First-principles data

HSE06 run on tetragonal Ge3Ir4La2Ni in P-4m2, No. 115, Ir-site Pt (site 2 of 3), sublattice concentration 1/12 finished: DOS near E_F (about ±0.4 eV) = 0.443 states/eV per atom
LDA run on monoclinic Al3Cu2Ti in Pm, No. 6 finished: DOS near E_F (about ±0.4 eV) = 0.421 states/eV per atom
r2SCAN run on triclinic Ag3BaSb2 in P-1, No. 2, neutral Ag vacancy (next to 7 Ag and 3 Sb), cell size N_atoms = 24 finished: DOS near E_F (about ±0.4 eV) = 0.214 states/eV per atom
LDA run on cubic AuFe4Ti in F-43m, No. 216, Ti-site Sc, sublattice concentration 1/4 (remark: doubtful) finished: DOS near E_F (about ±0.4 eV) = 1.088 states/eV per atom, spin polarisation near the Fermi level = -27.76 %, total spin moment per cell = 29.26 μB, largest single-site spin moment (m_max) = 1.945 μB
HSE06 run on tetragonal AgTi2 in I4/mmm, No. 139, Ti-site Si, sublattice concentration 1/18 finished: DOS near E_F (about ±0.4 eV) = 0.475 states/eV per atom
r2SCAN run on Mn2AgAl3 in P4/mmm, neutral Al vacancy (next to 4 Al and 8 Mn), 24-atom cell finished: DOS near E_F (about ±0.4 eV) = 0.424 states/eV per atom, spin polarisation near the Fermi level = -20.99 %, total spin moment per cell = 22.93 μB, largest single-site spin moment (m_max) = 3.084 μB
HSE06 run on orthorhombic N4NbTiW2 in Amm2, No. 38 finished: DOS near E_F (about ±0.4 eV) = 0.222 states/eV per atom
r2SCAN run on CoAg4Al3 in Pmm2 finished: DOS near E_F (about ±0.4 eV) = 0.416 states/eV per atom